First-principles data

Formula; Symmetry; Case; Theory; Total magnetic moment per atom [Bohr magnetons per atom]
Ba2LaRuO6; R-3; +1.6% uniaxial strain along [1-100]; DFT (r2SCAN); 0.30